DFT results

With r²SCAN+rVV10, we obtain for the band of the antisymmetric deformation of SiH3 bonded to O (2 modes per cell) at the reacting site before the step O-SiH3* + H2O → O-SiH2(OH)* + H2 (earlier: SiH3(NiPr2) binds at O-H and loses NiPr2 as HNiPr2) on (101)-oriented alpha-cristobalite SiO₂ with 4.9 Q3 Si-OH surface sites per nm² (1.6 nm² supercell) (remark: such values missed their lab check in r2SCAN+rVV10) a lower end of the band's harmonic frequency range of 957 cm^-1, a highest harmonic frequency in the band of 971 cm^-1, a harmonic wavenumber for polarization perpendicular to the surface of 957 cm^-1 and a harmonic wavenumber for an electric field parallel to the surface of 964 cm^-1.
Calculations on the band of the bend of SiH bonded to three Si (10 modes per cell) at the reacting site before the step Si-H* + Hf(NEtMe)4 → Si-Hf(NEtMe)3* + HNEtMe on Si(111) with a full monolayer of H in on-top sites (1.2 nm² supercell) with r²SCAN+rVV10 yield a lower end of the band's harmonic frequency range of 622 cm^-1 and a highest harmonic frequency in the band of 638 cm^-1.